{"compound": "Fe3CoMn2", "space_group": "C2/m", "method": "PBEsol", "remark": "doubtful", "frequency of the lowest Γ-point optical mode (negative values denote imaginary frequencies) [cm⁻¹]": 193.8}
{"compound": "MgV2O6", "space_group": "C2/m", "method": "r²SCAN", "remark": "doubtful: two programs disagree under PBEsol", "optical reflectance for 589 nm light [%]": 15.88, "k at 193 nm": 1.325}
{"compound": "Sc3BiO", "space_group": "Pm-3m", "method": "r²SCAN", "average DOS within approximately ±0.2 eV of the Fermi level [states/eV per atom]": 1.115}
{"compound": "SnNb2O6", "space_group": "C2/c", "system": "+4.5% biaxial strain parallel to (001), zero out-of-plane strain", "method": "r²SCAN", "average nearest-neighbor distance ⟨dNN⟩ [angstrom]": 1.923, "minimum first-shell coordination distance d_min of Nb [angstrom]": 1.835, "maximum distance from Nb to its first-shell neighbors [angstrom]": 2.245}
{"compound": "Cs2NiCl5", "space_group": "P4/mmm", "method": "r²SCAN", "mean atomic volume [A^3/atom]": 32.5}
{"compound": "Sc5PtAg4", "space_group": "P4/mmm", "method": "r²SCAN", "ΔEf [eV per atom]": -0.50}
{"compound": "Y6O3N2", "space_group": "C2/m", "method": "HSE06", "calculated bandgap [eV]": 0.00}
{"compound": "La4NiPdN4", "space_group": "Cmmm", "method": "SevenNet-0 (machine-learned potential)", "ΔEf [eV per atom]": -1.06}
{"compound": "SnBiSbTe4", "space_group": "P21/m", "system": "on the lattice of GeBiSbTe4", "method": "r2SCANh", "calculated bandgap [eV]": 0.72}
{"compound": "Sr3Ge2O7", "space_group": "I4/mmm", "system": "uniaxially strained by +1.5% along [110]", "method": "HSE06", "calculated bandgap [eV]": 3.21}
{"compound": "ordered CdSe0.75Te0.25", "system": "nanosheet", "method": "HSEsol", "calculated bandgap [eV]": 0.17}
{"compound": "Pt5Zn3", "space_group": "Pbam", "method": "rev-vdW-DF2", "remark": "doubtful: it includes the strain energy of another functional's geometry", "ΔEf [eV per atom]": -0.42}